Calculated properties

Task: estimate the RPBE result for the FeNiAs4 (11-20) surface [No. 166] (6.1 Å slab) (remark: doubtful).
Answer: mean density of states in a window of roughly ±0.2 eV centred on EF 0.613 states/eV per atom

Q: What does r2SCAN meta-GGA give for a (111) slab of GdPt3 (thickness ≈ 9 Å, Sc substituted for the outermost Gd)?
A: The mean density of states in a window of roughly ±0.2 eV centred on EF is 0.862 states/eV per atom, the spin polarisation in the vicinity of the Fermi level is 3.63 % and the highest spin magnetic moment among all atomic sites is 6.984 Bohr magnetons.

Task: estimate the GGA-PBE result for B2 MgAg [Pm-3m].
Answer: mean density of states in a window of roughly ±0.2 eV centred on EF 0.276 states/eV per atom and Fermi-surface average of vF 12.90 10⁵ m/s

Task: estimate the GGA-PBE result for the PdPtSbSn (11-20) surface [No. 156] (6.2 Å slab).
Answer: mean density of states in a window of roughly ±0.2 eV centred on EF 0.474 states/eV per atom